DFT (r2SCAN) predicts that a zinc interstitial (Zn_i) in SrLaNi8B2 [P6/mmm] has a Δμ_tot of the cell upon incorporation of a single Zn atom of 0.00 μ_B. DFT (r2SCAN) gives a zinc interstitial (Zn_i) in Zr5N6 [C2/m] a Δμ_tot of the cell upon incorporation of a single Zn atom of 0.00 μ_B. DFT (r2SCAN) gives a zinc interstitial (Zn_i) in Fe2Co3 [I4/mmm] a Δμ_tot of the cell upon incorporation of a single Zn atom of 0.10 μ_B. DFT (r2SCAN) gives a zinc interstitial (Zn_i) in NiCu15 [P-6m2] a Δμ_tot of the cell upon incorporation of a single Zn atom of 0.00 μ_B.